Simulation summary

Formula, Space group, System, Functional, Remark, Substitution energy [eV]
V3Zr3C, Fd-3m, "N substituting for C (N(C)), 1-in-4 replacement", r2SCAN-L, doubtful: it includes the strain energy of another functional's geometry, -2.34
Al4FeLa, Pmma, "Pb substituting for Al (Pb(Al)) (next to 6 Al, 2 Fe and 4 La), 1-in-16 replacement", DFT-r2SCAN, -, 0.49